| Formula | Space group | Case | Theory | Remark | Result |
|---|---|---|---|---|---|
| monoclinic ZrO2 | P2_1/c | tellurium-for-oxygen substitution (TeO), on the O site with 3 Zr neighbours at a mean 2.09 Å, net spin 1 μB at charge +1 and 0 μB at charge 0 | r²SCAN | it has rearranged away from the named sites; one charge is never the lowest (negative U); from an extrapolated curve; such barriers missed their lab check, and real ones can be far lower | classical barrier to electron trapping by the defect in charge state +1, from configuration-coordinate curves 0.33 eV |
| β-Si3N4 | P6_3/m | iridium-for-silicon substitution (IrSi), net spin 1 μB at charge 0 and 2 μB at charge -1 | r²SCAN | the spin is unsure; from an extrapolated curve; such barriers missed their lab check, and real ones can be far lower | classical barrier to electron trapping by the defect in charge state 0, from configuration-coordinate curves 1.99 eV; classical barrier for hole capture at charge state -1 (configuration-coordinate diagram) 1.01 eV |
| beta-Ga2O3 | C2/m | carbon interstitial (C_i), net spin 1 μB at charge +3 and 0 μB at charge +2, in a metastable form at charge +3 | DD-r²SCAN | one charge is never the lowest (negative U); one vibration describes it poorly; the host also self-traps holes; such barriers missed their lab check, and real ones can be far lower | classical barrier for hole capture at charge state +2 (configuration-coordinate diagram) 0.02 eV; Marcus-theory energy barrier to hole capture, initial charge +2 0.04 eV |
| Si | - | indium at a substitutional site adjacent to gold at a substitutional site (InSi–AuSi), net spin 2 μB at charge 0 and 1 μB at charge -1 | HSE06 | the spin is unsure; from an extrapolated curve; such barriers missed their lab check, and real ones can be far lower | classical barrier to electron trapping by the defect in charge state 0, from configuration-coordinate curves 0.26 eV |
| monoclinic HfO2 | P2_1/c | tungsten-for-hafnium substitution (WHf), net spin 2 μB at charge -2 and 1 μB at charge -3, in a metastable form at charge -3 | HSE06 | one charge is never the lowest (negative U); the same atoms are lower as another defect; one charge would lose its carrier to a band; such barriers missed their lab check, and real ones can be far lower | classical barrier to electron trapping by the defect in charge state -2, from configuration-coordinate curves 0.26 eV |
| gallium nitride GaN | - | tungsten-for-gallium substitution (WGa), net spin 1 μB at charge +2 and 2 μB at charge +1 | DD-r²SCAN | from an extrapolated curve; such barriers missed their lab check, and real ones can be far lower | classical barrier for hole capture at charge state +1 (configuration-coordinate diagram) 0.72 eV |
| monoclinic indium gallium zinc oxide InGaZnO4 | P2/m | tungsten-for-indium substitution (WIn), with its cations ordered, on the In site with 6 O neighbours at a mean 2.19 Å, net spin 0 μB at charge +3 and 1 μB at charge +2 | r²SCAN | from an extrapolated curve; such barriers missed their lab check, and real ones can be far lower | classical barrier to electron trapping by the defect in charge state +3, from configuration-coordinate curves 0.07 eV; Eb (Marcus), electron capture, q = +3 0.04 eV; Marcus-theory energy barrier to hole capture, initial charge +2 0.03 eV |
| 4H-SiC | - | silver interstitial (Ag_i), net spin 1 μB at charge +2 and 0 μB at charge +1, in a metastable form at charge +1 | HSE06 | from an extrapolated curve; such barriers missed their lab check, and real ones can be far lower | classical barrier for hole capture at charge state +1 (configuration-coordinate diagram) 0.07 eV |
| low quartz (SiO2) | - | hydrogen interstitial adjacent to a carbon-for-oxygen substitution (H_i–C_O), net spin 0 μB at charge +1 and 1 μB at charge 0 | r²SCAN | such barriers missed their lab check, and real ones can be far lower | classical barrier for hole capture at charge state 0 (configuration-coordinate diagram) 0.01 eV; Marcus-theory energy barrier to hole capture, initial charge 0 0.01 eV |
| aluminum nitride AlN | - | missing aluminum atom (VAl), net spin 3 μB at charge 0 and 2 μB at charge -1 | HSE06 | the carrier changes its orbital on the way; such barriers missed their lab check, and real ones can be far lower | classical barrier for hole capture at charge state -1 (configuration-coordinate diagram) 0.93 eV; Marcus-theory energy barrier to hole capture, initial charge -1 0.73 eV |
| Ge | - | copper at a substitutional site (CuGe), net spin 1 μB at charge -2 and 0 μB at charge -3 | DD-r²SCAN | such barriers missed their lab check, and real ones can be far lower | classical barrier to electron trapping by the defect in charge state -2, from configuration-coordinate curves 0.01 eV; Eb (Marcus), electron capture, q = -2 0.01 eV; Marcus-theory energy barrier to hole capture, initial charge -3 1.06 eV |